Calculated properties

crystal	space group	functional	hole effective mass (harmonic mean over directions) [m₀]
Mg8TiSi3Se16	Pm	DFT (r2SCAN)	0.780
BrClH4Hg2N2	Pmm2	DFT (r2SCAN)	0.852